1. FrLiMgPo2 (I-4m2): r2SCAN+rVV10 electrons per atom (filled shells, Po 6p) 5.2, band centre from the valence band top (filled shells, Po 6p) -1.21 eV
2. Rb2Na2IrO4 (P2_1/c): r²SCAN electrons per atom (filled shells, Rb 4p) 5.9, band centre from the valence band top (filled shells, Rb 4p) -11.19 eV, electrons per atom (filled shells, Ir 5d) 6.6, band centre from the valence band top (filled shells, Ir 5d) -3.71 eV, electrons per atom (filled shells, O 2p) 5.1, band centre from the valence band top (filled shells, O 2p) -2.89 eV
3. La3MoO7 (Cmcm): r2SCAN+U electrons per atom (filled shells, O 2p) 4.8, band centre from the valence band top (filled shells, O 2p) -3.09 eV
4. Ti3Ge (I-4): r²SCAN electrons per atom (filled shells, Ti 3d) 2.9, band centre from the Fermi level (filled shells, Ti 3d) -1.15 eV, electrons per atom (filled shells, Ge 4s) 1.4, band centre from the Fermi level (filled shells, Ge 4s) -9.08 eV, electrons per atom (filled shells, Ge 4p) 3.4, band centre from the Fermi level (filled shells, Ge 4p) -2.93 eV
5. FeCo3Zn2 (Cmmm): r²SCAN electrons per atom (filled shells, Fe 3d) 6.7, band centre from the Fermi level (filled shells, Fe 3d) -3.01 eV, electrons per atom (filled shells, Co 3d) 8.0, band centre from the Fermi level (filled shells, Co 3d) -2.07 eV, electrons per atom (filled shells, Zn 3d) 9.9, band centre from the Fermi level (filled shells, Zn 3d) -7.31 eV
6. KAu2AsS4 (I222): r2SCAN+rVV10 electrons per atom (filled shells, K 3p) 6.0, band centre from the valence band top (filled shells, K 3p) -13.64 eV, electrons per atom (filled shells, Au 5d) 9.6, band centre from the valence band top (filled shells, Au 5d) -3.40 eV, electrons per atom (filled shells, As 4s) 1.4, band centre from the valence band top (filled shells, As 4s) -13.51 eV
7. Nb2PdAu (P4/mmm): r²SCAN electrons per atom (filled shells, Nb 4d) 4.3, band centre from the Fermi level (filled shells, Nb 4d) -2.25 eV, electrons per atom (filled shells, Pd 4d) 9.2, band centre from the Fermi level (filled shells, Pd 4d) -3.65 eV, electrons per atom (filled shells, Au 5d) 9.5, band centre from the Fermi level (filled shells, Au 5d) -5.59 eV
8. RbZnAlAs2 (Cmme): r2SCAN+rVV10 electrons per atom (filled shells, Rb 4p) 6.0, band centre from the valence band top (filled shells, Rb 4p) -11.52 eV, electrons per atom (filled shells, Zn 3d) 10, band centre from the valence band top (filled shells, Zn 3d) -7.12 eV, electrons per atom (filled shells, Al 3p) 1.9, electrons per atom (filled shells, As 4s) 1.7
9. Th6AsP2S3 (C2/m): r²SCAN electrons per atom (filled shells, Th 6d) 2.7, electrons per atom (filled shells, Th 5f) 0.6, band centre from the Fermi level (filled shells, Th 5f) -1.98 eV, electrons per atom (filled shells, As 4s) 1.4, band centre from the Fermi level (filled shells, As 4s) -11.16 eV, electrons per atom (filled shells, As 4p) 3.6
10. LaYO3 (Ibca): r²SCAN electrons per atom (filled shells, O 2p) 4.8, band centre from the valence band top (filled shells, O 2p) -1.30 eV
11. Zr6CoPd2 (P-62m): r²SCAN electrons per atom (filled shells, Zr 4d) 3.1, band centre from the Fermi level (filled shells, Zr 4d) -1.71 eV, electrons per atom (filled shells, Co 3d) 7.9, band centre from the Fermi level (filled shells, Co 3d) -2.31 eV, electrons per atom (filled shells, Pd 4d) 9.2, band centre from the Fermi level (filled shells, Pd 4d) -3.63 eV
12. Zr2Au4Zn3 (C2/m): r²SCAN electrons per atom (filled shells, Zr 4d) 3.4, band centre from the Fermi level (filled shells, Zr 4d) -2.58 eV, electrons per atom (filled shells, Au 5d) 9.6, band centre from the Fermi level (filled shells, Au 5d) -5.16 eV, electrons per atom (filled shells, Zn 3d) 10, band centre from the Fermi level (filled shells, Zn 3d) -7.64 eV